Calculated properties

* La2RhGe (space group P21/m): DFT (r2SCAN) C44 0.5 GPa, C55 8.5 GPa, C66 15.6 GPa, C15 7.5 GPa, C25 5.0 GPa, C35 15.1 GPa